- monoclinic IGZO (InGaZnO4) (space group P2/m), substitutional Cr impurity at the Ga site, Ga and Zn ordered in rows, charge 0, spin 3/2, about Cs symmetry, nucleus: Cr with 5 O at 1.90 to 2.04 Å, part of the defect and with the most spin: HSE06 (remark: transition-metal guests' couplings missed their lab check; the orbital term is left out, and may be large) ⁵³Cr isotropic hyperfine parameter a 28.9 MHz, axial part (A∥ − A_iso)/2 of the ⁵³Cr hyperfine tensor 1.96 MHz